When monoclinic Ti2MoPtSi4 (space group Pm) (at 8 GPa) is calculated with PBEsol, the d_max from Si to its first coordination shell is 2.793 Å and the volume change is -4.465 %.

When monoclinic Ni4GeSi3 (space group Pm) (+0.8% biaxial strain in the (001) plane) is calculated with PBE, the d_max from Si to its first coordination shell is 2.768 Å and the strain perpendicular to the (001) plane is -0.849 %.

We ran PBEsol on orthorhombic Sn3Si5 (space group Cmm2) (+2% uniaxial strain along [100]) and found that its d_max from Si to its first coordination shell is 2.598 Å and its mean transverse strain ε_trans is -0.466 %.

When triclinic TiSi2GeO8 (space group P-1) (at 8 GPa) is calculated with r2SCAN, the d_max from Si to its first coordination shell is 1.820 Å and the volume change is -2.749 %.

When Co3Ni2Si10 (space group C2/m) (-1% uniaxial strain along [010]) is calculated with PBE, the d_max from Si to its first coordination shell is 2.758 Å and the mean transverse strain ε_trans is 0.322 %.

When orthorhombic CeNiSi2 (space group Cmcm) (-2% biaxial strain in the (001) plane) is calculated with PBE, the d_max from Si to its first coordination shell is 2.406 Å and the strain perpendicular to the (001) plane is 1.362 %.

We ran PBEsol on orthorhombic tridymite (SiO2) (space group C2221) (+1.5% biaxial strain in the (001) plane) and found that its d_max from Si to its first coordination shell is 1.621 Å and its strain perpendicular to the (001) plane is 0.150 %.

We ran PBE on orthorhombic ZrHf3Si4 (space group Pmm2) (at 6 GPa) and found that its d_max from Si to its first coordination shell is 3.023 Å and its volume change is -5.349 %.

When orthorhombic SnSi3 (space group Pmma) (+3% uniaxial strain along [010]) is calculated with PBE, the d_max from Si to its first coordination shell is 2.595 Å and the mean transverse strain ε_trans is -0.881 %.

When TiGeSi (space group F222) (+1.5% uniaxial strain along [100]) is calculated with PBEsol, the d_max from Si to its first coordination shell is 2.846 Å and the mean transverse strain ε_trans is -0.226 %.

When monoclinic SnSiO4 (space group P2) (+2% biaxial strain in the (001) plane) is calculated with PBE, the d_max from Si to its first coordination shell is 1.653 Å and the strain perpendicular to the (001) plane is -0.961 %.

When NbW2MoSi8 (space group Cmmm) (+3% biaxial strain in the (100) plane) is calculated with r2SCAN, the d_max from Si to its first coordination shell is 2.739 Å and the strain perpendicular to the (100) plane is -0.913 %.

When ZrTa3Si4 (space group Pmm2) is calculated with LDA, the d_max from Si to its first coordination shell is 2.995 Å.

When orthorhombic Zr2W3Ti3Si8 (space group Pmm2) is calculated with PBE, the d_max from Si to its first coordination shell is 3.136 Å.

When monoclinic Ir2PtNiSi4 (space group Pm) (+2.4% uniaxial strain along [100]) is calculated with PBE, the d_max from Si to its first coordination shell is 2.822 Å and the mean transverse strain ε_trans is -0.775 %.

We ran LDA on orthorhombic Ge3Si5 (space group Amm2) (-2.4% uniaxial strain along [010]) and found that its d_max from Si to its first coordination shell is 2.379 Å and its mean transverse strain ε_trans is 0.499 %.